Calculated properties

At the r2SCAN+D3(BJ) level, tetragonal Nb<sub>7</sub>Mo in P4/mmm ((110)-plane biaxial strain: -0.75%) shows a density of states within about 0.2 eV of the Fermi energy of 1.207 states/eV per atom, a strain energy per atom of 1.171 meV/atom and an average in-plane stress (tensile positive) of -1.297 GPa. At the mTASK level, monoclinic YAgSSe in P2<sub>1</sub> (at a pressure of 6 GPa) shows a m<sub>e</sub>* of 0.44 m_e. At the MS-B86bl level, tetragonal Pb<sub>3</sub>CdS<sub>4</sub> in P4/mmm shows a computed minimum direct energy gap of 0.528 eV. According to GGA-PBEsol, Y5Cu4Ga in P4/mmm (+2.4% uniaxial strain along [001]) has a V/N of 20.7 A^3/atom. According to LDA, Ni3Te4 in C2/m (on the lattice of Sn3Te4) has a density of states within about 0.2 eV of the Fermi energy of 0.746 states/eV per atom. According to r2SCAN+D3(BJ), C12H12Br2Cl2AuN2 in P-1 has a ρ of 2.678 g cm⁻³, an avg. NN distance r<sub>NN</sub> of 1.311 Å, a lattice parameter a of 6.334 Å, a b-axis length of 7.163 Å, a unit-cell parameter c of 9.605 Å and a mean distance d<sub>avg</sub> of the 2 nearest atoms from the Au site of 2.117 Å. According to r2SCAN+D3(BJ), trigonal Al<sub>7</sub>InP<sub>8</sub> in P-3m1 has a density of states within about 0.4 eV of the Fermi energy of 0.174 states/eV per atom. According to evGW0@r2SCAN, rhombohedral AgGaS<sub>2</sub> in R-3m (shear strain of +1.5% between the [11-20] and [1-100] directions) has a computed electronic band gap of 1.82 eV. In the lab, unstrained AgGaS2 (I-42d) shows a band gap of 2.7 eV. According to HLE16, Cu2CdSiTe3S in Pc has a computed minimum direct energy gap of 1.158 eV. According to vdW-DF-cx, cubic CdAg<sub>3</sub> in Pm-3m has a density of states within about 0.2 eV of the Fermi energy of 0.261 states/eV per atom, a Fermi-surface average of v<sub>F</sub> of 13.11 10⁵ m/s, a polycrystalline shear modulus in the Voigt-Reuss-Hill approximation of 31.64 GPa, a VRH-averaged elastic modulus E of 86.21 GPa, an elastic stiffness constant C<sub>11</sub> of 121.0 GPa and an elastic stiffness constant C<sub>12</sub> of 95.86 GPa. At the rVV10 level, rhombohedral In<sub>2</sub>Pb<sub>3</sub>S<sub>3</sub>Te<sub>3</sub> in R3m shows a V/N of 30.2 A^3/atom. According to GW (G0W0@HSE06), tetragonal LiLa<sub>2</sub>AuO<sub>2</sub>Te<sub>2</sub> in P-4m2 has a computed electronic band gap of 2.51 eV. According to OFR2, SiP in P63mc (remark: doubtful: it includes the strain energy of another functional's geometry) has a heat of formation of 0.06 eV/atom. When SiP (Cmc21) is measured, the formation enthalpy is -61.9 kJ/mol (298 K). According to r²SCAN, tetragonal Nb<sub>5</sub>Ge<sub>3</sub> in I4/mcm has a V/N of 16.8 A^3/atom. At the optB88-vdW level, tetragonal CuGe<sub>4</sub>Se<sub>3</sub>Te<sub>2</sub> in I4mm (at a pressure of 1 GPa) shows a V/N of 24.2 A^3/atom. According to SOGGA, stannite Cu<sub>2</sub>CdGeSe<sub>4</sub> ((100)-plane biaxial strain: -4.5%) has a V/N of 21.7 A^3/atom.